* rhombohedral La6Ru2RhAu in R3, #146: r2SCAN CIELAB lightness L* 78, colour parameter a* -2, color parameter b* 1, chroma in the CIE L*a*b* colour space 3
* tetragonal Ir2AuB2 in I4/mmm, #139: r2SCAN CIELAB lightness L* 83, colour parameter a* -2, color parameter b* 2, chroma in the CIE L*a*b* colour space 3
* orthorhombic Ba3LaSe4 in Cmmm, #65: r²SCAN+rVV10 CIELAB lightness L* 39, colour parameter a* -2, color parameter b* -13, chroma in the CIE L*a*b* colour space 13
* Ag4Au3Ge in Immm: r2SCAN CIELAB lightness L* 88, colour parameter a* -1, color parameter b* 13, chroma in the CIE L*a*b* colour space 13
* orthorhombic SrNiAl4 in Cmcm, #63: r2SCAN CIELAB lightness L* 81, colour parameter a* 2, color parameter b* 0.00, chroma in the CIE L*a*b* colour space 2
* cubic YMgNiZn in F-43m, #216: r2SCAN CIELAB lightness L* 76, colour parameter a* 6, color parameter b* 19, chroma in the CIE L*a*b* colour space 20
* orthorhombic Y2Ga3Al in Fmmm, #69: r2SCAN CIELAB lightness L* 73, colour parameter a* 5, color parameter b* 0.00, chroma in the CIE L*a*b* colour space 5
* trigonal Y2AuGa3 in P3m1, #156: r2SCAN CIELAB lightness L* 82, colour parameter a* -3, color parameter b* 5, chroma in the CIE L*a*b* colour space 6
* tetragonal Fe2AuAl in P4mm, #99: r2SCAN CIELAB lightness L* 78, colour parameter a* -1, color parameter b* 3, chroma in the CIE L*a*b* colour space 3
* rhombohedral TaNbAuC in R3m, #160: r2SCAN CIELAB lightness L* 76, colour parameter a* 2, color parameter b* 3, chroma in the CIE L*a*b* colour space 3
* monoclinic Hf4Ru2In5 in P2/m, #10: r2SCAN CIELAB lightness L* 78, colour parameter a* 2, color parameter b* 1, chroma in the CIE L*a*b* colour space 2
* orthorhombic MgAgAs in Pnma, #62: r2SCAN CIELAB lightness L* 74, colour parameter a* 1, color parameter b* -5, chroma in the CIE L*a*b* colour space 5
* monoclinic Au5Zn2Ga2 in C2/m, #12: r2SCAN CIELAB lightness L* 87, colour parameter a* 0.00, color parameter b* 1, chroma in the CIE L*a*b* colour space 1
* tetragonal LaZnBi2 in I4/mmm, #139: r²SCAN+rVV10 CIELAB lightness L* 80, colour parameter a* -2, color parameter b* -1, chroma in the CIE L*a*b* colour space 3
* rhombohedral ZrRh4Al3 in R-3m, #166: r2SCAN CIELAB lightness L* 74, colour parameter a* 1, color parameter b* 7, chroma in the CIE L*a*b* colour space 7
* tetragonal HfAu2 in I4/mmm, #139: r2SCAN CIELAB lightness L* 74, colour parameter a* -3, color parameter b* -5, chroma in the CIE L*a*b* colour space 6